Simulation summary

SnSeO5 [Pnma] by PBE => ΔH_f -0.81 eV atom⁻¹
wurtzite aluminium antimonide [P63mc] by PBEsol (remark: doubtful) => static dielectric constant ε_0 13.0; vs experiment: AlSb (F-43m): static permittivity = 11 (300 K)
Cd2SeTe [R3m] by r²SCAN => lowest zone-center optical phonon frequency (negative if imaginary) 30.92 1/cm
SnSiGeO6 [P1] by LDA => hole effective mass (harmonic mean over directions) 3.477 m_0
TiGe [F-43m] by GW (G0W0@PBE) (remark: doubtful: the step to a band edge, which was taken from another method's bands, may not hold here) => computed band gap E_g 0.44 eV
MgCdSe2 [R-3m] by vdW-DF-cx => G_VRH 38.41 GPa, E_VRH 97.07 GPa, second-order elastic constant C11 120.5 GPa, second-order elastic constant C12 39.94 GPa, second-order elastic constant C13 45.77 GPa
LN [Amm2] by PBEsol => ΔH_f -2.58 eV atom⁻¹; vs experiment: LiNbO3 (R3c): formation enthalpy = -1338 kJ/mol
Sc4InN5 [I4/mmm] by PBEsol0 => computed band gap E_g 1.91 eV
titanium monosilicide [Cmmm], +2% uniaxial strain along [100] by LDA => lowest zone-center optical phonon frequency (negative if imaginary) 154.6 1/cm
barium silicide [P6/mmm] by PBEsol => ΔH_f -0.41 eV atom⁻¹; vs experiment: BaSi2 (Pnma): formation enthalpy = -36.6 kcal/mol (298 K)
NaSnNbBiO6 [F-43m] by r²SCAN => theoretical density 6.260 g/cm^3, mean NN distance 2.185 Å, unit cell dimension a 8.304 Å, average distance from the Sn site to its 12 nearest neighbors 2.938 Å
HfZr2WI12 [R-3m] by r²SCAN (remark: doubtful: it includes the strain energy of another functional's geometry) => ΔH_f -0.63 eV atom⁻¹
CuAl5 [P4/mmm] by MACE-MPA-0 (machine-learned potential) => atomic volume 15.5 Å³ per atom
wolframite-type ScNbO4 [P2/c] by PBEsol => Θ_D (elastic) 542.6 K
BaPbSn2O6 [P4/mmm], -0.5% uniaxial strain along [001] by r²SCAN (remark: doubtful) => hole effective mass (harmonic mean over directions) 1.536 m_0
CdZrN2 [R-3m] by MACE-MPA-0 (machine-learned potential) (remark: without LO-TO splitting) => top zone-centre optical mode 563 1/cm